We ran DFT-r2SCAN on one Sr interstitial in FSG (SiOF) with 7% F (for q = +2, averaged over cells with only the lowest-energy site of each counted) (remark: this method missed its lab check; the glass is a bond-switching model) and found that its nearest-neighbor distance of Sr is 2.55 Å.

We ran DFT-r2SCAN on an extra Sr atom in OSG (SiCOH) with a methyl group on every Si (for q = +2, averaged over cells with only the lowest-energy site of each counted) (remark: this method missed its lab check; the glass is a bond-switching model) and found that its nearest-neighbor distance of Sr is 2.52 Å.

When an extra Sr atom in amorphous SiO2 (charge +1, mean over cells' lowest sites) is calculated with DFT-r2SCAN (remark: this method missed its lab check; a learned potential made the glass; charge or spin leaves the guest in some cells), the nearest-neighbor distance of Sr is 2.43 Å.

We ran DFT-r2SCAN on interstitial Sr in amorphous Al2O3 (for q = 0, averaged over cells with only the lowest-energy site of each counted) (remark: this method missed its lab check; a learned potential made the glass; charge or spin leaves the guest in some cells) and found that its nearest-neighbor distance of Sr is 2.31 Å.

When an additional Sr atom in organosilicate glass (SiCOH) with a 25% fraction of CH2 bridging groups (for q = +1, averaged over cells with only the lowest-energy site of each counted) is calculated with DFT-r2SCAN (remark: this method missed its lab check; the glass is a bond-switching model), the nearest-neighbor distance of Sr is 2.56 Å.